β-phase Si<sub>3</sub>N<sub>4</sub>(0001) covered by 6.0 OH and 6.0 NH per nm², reaction N-H* + Mo(NMe2)4 → N-Mo(NMe2)3* + HNMe2 (Mo(NMe2)4 = tetrakis(dimethylamido)molybdenum), 1.50 nm² surface unit cell, gas-phase pressure of 10 Pa
functional: transition-state theory on optB88-vdW//r2SCAN+rVV10
remark: r2SCAN+rVV10 missed its lab check on sticking probabilities; a higher saddle may lie on the way; a structure isn't fully relaxed; an unconfirmed saddle; its electronic state is in doubt; other bonds change too; the product isn't quite the equation's; the slab has a lower form; with estimated vibrations
log10 of the net rate per site in s⁻¹, ignoring competing reactions (150 °C): -6.7
log10 of the net rate per site in s⁻¹, ignoring competing reactions (250 °C): -6.2
log10 of the net rate per site in s⁻¹, ignoring competing reactions (350 °C): -5.8
log10 of the net rate per site in s⁻¹, ignoring competing reactions (450 °C): -5.5

SiOCH model surface of methylated a-SiO<sub>2</sub> (2.8 Si-CH<sub>3</sub>/nm², 1.4 OH/nm²), reaction O-H* + SiHCl3 → O-SiHCl2* + HCl, 1.45 nm² surface unit cell, gas-phase pressure of 10 Pa
functional: transition-state theory on ωB97M-V//r2SCAN+rVV10
remark: r2SCAN+rVV10 missed its lab check on sticking probabilities; a higher saddle may lie on the way; one patch of a glass that a learned potential made; the slab may have a lower form
log10 of the net rate per site in s⁻¹, ignoring competing reactions (150 °C): -6.2
log10 of the net rate per site in s⁻¹, ignoring competing reactions (250 °C): -5.2
log10 of the net rate per site in s⁻¹, ignoring competing reactions (350 °C): -4.4
log10 of the net rate per site in s⁻¹, ignoring competing reactions (450 °C): -3.9

amorphous Al2O3 with 7.2 OH per nm², reaction O-[C4H12NSi]* + MoCl5 → O-MoCl4* + [C4H12NSi]Cl at a full inhibitor layer of bis(dimethylamino)dimethylsilane (bound by SiMe2(NMe2)2 + H* → SiC4H12N* + C2H7N; 1.8 per nm²), 1.11 nm² cell, gas at 10 Pa
functional: transition-state theory on HSE06-D3(BJ)//r2SCAN+rVV10
remark: not checked against measurements; an unconfirmed saddle; one patch of a glass that a learned potential made; other bonds change too; the slab has a lower form; with estimated vibrations
log10 of the net rate per site in s⁻¹, ignoring competing reactions (250 °C): -5.6
log10 of the net rate per site in s⁻¹, ignoring competing reactions (400 °C): -4.9
log10 of the net rate per site in s⁻¹, ignoring competing reactions (550 °C): -4.4

clean Ru(0001) surface, reaction APTES → C9H22NO3Si* + H* (by C-H scission; APTES = (3-aminopropyl)triethoxysilane), 1.01 nm² surface unit cell, gas-phase pressure of 10 Pa
functional: transition-state theory on r2SCAN+rVV10
remark: this method missed its lab check on sticking probabilities; crowded by its periodic images; with estimated vibrations
log10 of the net rate per site in s⁻¹, ignoring competing reactions (150 °C): 4.2
log10 of the net rate per site in s⁻¹, ignoring competing reactions (250 °C): 4.2
log10 of the net rate per site in s⁻¹, ignoring competing reactions (350 °C): 4.2
log10 of the net rate per site in s⁻¹, ignoring competing reactions (450 °C): 4.1